Q: What does DFT-r2SCAN give for moganite (silica) (+1% biaxial strain parallel to (010))?
A: The a-axis lattice constant is 13.93 Å, the lattice parameter b is 4.870 Å, the c lattice constant is 8.799 Å, the mass density is 2.575 g/cm3, the average nearest-neighbour interatomic distance is 1.612 Å and the shortest O–neighbor distance in the first coordination shell is 1.612 Å.
In experiments on unstrained SiO2 (phase not stated), the density is 2.6 g/cm³ (298 K).

Q: What does DFT-HSE06 give for tetragonal As2CuIn3Se2 (P-4m2, no. 115)?
A: The calculated electronic band gap is 0.5 eV.

Q: What does DFT-r2SCAN give for MoNi3Zn2 (P4/mmm)?
A: The electrical resistivity at 300 K is 14 μΩ-cm.

Task: estimate the DFT-r2SCAN result for tetragonal In4IrNi (P4/mmm, no. 123).
Answer: cell volume per atom 21 Å³ per atom

Q: What does DFT-PBEsol give for monoclinic Ba3N2S2Sr2 (Cm, no. 8)?
A: The calculated electronic band gap is 0.6 eV.

Task: estimate the SevenNet-l3i5 (machine-learned potential) result for orthorhombic C4HfMo2Ta (Cmmm, no. 65).
Answer: bulk elastic modulus 285 GPa

Task: estimate the DFT-PBEsol result for trigonal Cd3Ir2 (P-3m1, no. 164).
Answer: bulk elastic modulus 133 GPa

Task: estimate the DFT-PBEsol result for hexagonal ordered Cs0.5Rb0.5YO2 (P-6m2, no. 187).
Answer: lowest zone-center optical phonon frequency (negative if imaginary) 48.04 cm^-1, one-third of the trace of the high-frequency dielectric tensor 4.004, long-wavelength index of refraction (isotropic average) 2.001 and birefringence (n_e − n_o) -0.074